Q: What does rev-vdW-DF2 give for AsS2 in C2/m, monoclinic (+2% uniaxial strain along [010])?
A: The volume per atom is 23.1 A^3/atom.